1. O at an interstitial site in amorphous In-Ga oxide (In:Ga = 1:5 at. ratio), charge 0, as a peroxide ion, with O bonded to Ga at 1.87 Å, Ga at 2.12 Å, and O bonded to Ga at 1.89 Å: r²SCAN (remark: a learned potential made the glass) O-O bond length 1.459 Å, highest harmonic wavenumber of the defect's atoms, with the host held 934 cm-1, mean Bader charge of that O -0.71 e